Computed values

Formula	Case	Theory	Remark	Result
interstitially incorporated O2 molecule in amorphous indium-gallium oxide (In:Ga molar ratio of 3:1)	relative to O2 gas with E_F at the conduction band minimum, for a void-adjacent site whose q = 0 configuration is triplet O2 with neither O metal-bound	hybrid DFT (HSE06)	a learned potential made the glass; not checked against measurements, and a related check on crystals missed; without dispersion; one site in one model	charged-state formation energy (q = 0) 1.63 eV; charged-state formation energy (q = -1) 1.23 eV; charged-state formation energy (q = -2) 1.04 eV
reaction Al(C2H5)(MeCp)* → Al(C2H5)* + (MeCp)* on Al-terminated D023-ZrAl3(110)	-	harmonic transition-state theory on r2SCAN+rVV10//rev-vdW-DF2	the same calculation in rev-vdW-DF2 missed its lab check on barriers; no saddle, as the path falls straight to the products	base-10 logarithm of the per-site reverse rate constant in s⁻¹ at 300 °C and unit coverages 9.4